At the DFT (r2SCAN) level, tetragonal Mg2FeIr5B2(310) surface (P4/mbm) (terminated by Fe (out of Fe2Ir2B2), with Mg beneath and, on the other side, terminated by FeIr2B2 (out of Fe2Ir2B2), with Mg beneath) shows an average surface energy of 2.37 J m⁻² and a mean tensile surface stress τ (in-plane average) of 1.6 N/m.
At the r2SCAN with HSE06 band edges level, S on Ge's site in Cu2GeS3 (Imm2) (in the growth that favours it most) shows an energy of formation for net charge -2 with the electron chemical potential at the VBM of 4.21 eV.